First-principles data

Crystal & Space group & System & Functional & Bulk modulus [GPa] \\
\hline
intermetallic Ta$_4$V$_2$FeCo & P4/mmm & - & SevenNet-0 (machine-learned potential) & 240 \\
ordered Cd$_{0.5}$Hg$_{0.5}$Se$_{0.25}$Te$_{0.75}$ & Cm & - & PET-OMat-S (machine-learned potential) & 36 \\
InOBr & Pmmn & on the lattice of TlOBr & rev-vdW-DF2 & 21 \\
palladium titanium telluride (PdTi$_2$Te$_4$) & C2/m & - & PET-OMat-S (machine-learned potential) & 57 \\
sodium barium cadmium antimonide (NaBaCdSb) & F$\bar{4}$3m & - & LDA & 31 \\
lanthanum palladium germanide (LaPd$_3$Ge) & Imma & - & PBEsol & 98 \\
strontium nickel hydride (SrNiH$_6$) & R$\bar{3}$m & - & PBEsol & 41 \\
ordered Sr$_2$AsCl$_{0.5}$Br$_{0.5}$ & P$\bar{1}$ & - & PET-MAD-S 1.6+D3(BJ) (machine-learned potential) & 35 \\
ordered Mg$_{0.2}$Hg$_{0.4}$Zn$_{0.4}$Te & C222$_1$ & - & PET-OMat-S (machine-learned potential) & 37 \\
intermetallic YIrIn & C2/m & - & PBEsol & 88 \\
Pt4Si & P4/nmm & - & MACE-MPA-0 (machine-learned potential) & 218 \\
yttrium hafnium oxide (Y$_3$HfO) & Pm$\bar{3}$m & - & r2SCAN & 79 \\
silver thallium zirconium sulfide (Ag$_3$TlZrS$_4$) & P$\bar{4}$3m & - & HSE06 & 33 \\
sodium magnesium hydride (Na$_2$MgH$_4$) & I4/mmm & - & AM05 & 30 \\
lithium cadmium gallium selenide (LiCd$_2$GaSe$_4$) & I$\bar{4}$ & - & LDA & 50 \\
intermetallic V$_2$CoNi$_3$ & P4/mmm & - & PBEsol & 228 \\
AlInBP$_3$ & Imm2 & - & MACE-MPA-0 (machine-learned potential) & 83 \\
intermetallic CaNiGa$_6$ & P4/mmm & - & HSE06 & 74 \\
1T-hafnium(IV) selenide & P$\bar{3}$m1 & - & r²SCAN+D3(BJ) & 35 \\
Cs2SnO2 & P-1 & - & MACE-MPA-0 (machine-learned potential) & 18 \\
intermetallic Y$_3$Pt$_2$AuIn$_3$ & P$\bar{6}$2m & - & SevenNet-l3i5 (machine-learned potential) & 90 \\
intermetallic TaAu$_3$ & I4/mmm & - & PET-OMAD-S (machine-learned potential) & 202 \\
TaGe2 & P4/nmm & - & PBEsol & 158 \\
ordered Hg$_{0.2}$Zn$_{0.8}$S$_{0.6}$Se$_{0.4}$ & Imm2 & - & PET-OMat-S (machine-learned potential) & 60 \\